Computed values

BaPb2Sn3Se6 (space group C2/m) by r2SCAN+rVV10 → dNN(Sn–Se) 2.88 Å, dNN(Pb–Se) 3.01 Å, dNN(Ba–Se) 3.19 Å
La2Pd3AuSb4 (space group P-4m2, tetragonal) by r2SCAN meta-GGA → bare intraband plasma frequency ħω_p 3.44 eV, smallest eigenvalue of the unscreened plasma frequency tensor 2.95 eV, lowest plasmon energy ħω_pl 13.22 eV, percentage of solar radiation absorbed by an opaque slab 44 %, T_lum (film thickness 10 nm) 25 %, spectral width of the indefinite-permittivity range 0.00 eV